DFT results

Formula & Case & Theory & Remark & IIR per cell (E ⊥ surface) [km/mol] \\
\hline
α-cristobalite SiO2(101) with 4.9 single silanols per nm² & band of the C-H stretch of CH bonded to two C and Ru (5 modes per cell) at the reacting site before the step O-Ru(C5H5)* + HCOOH → O-Ru(O2CH)* + CpH (earlier: RuCp2 binds at O-H and loses Cp as CpH), 1.6 nm² cell & rev-vdW-DF2 & not checked against measurements & 3.0 \\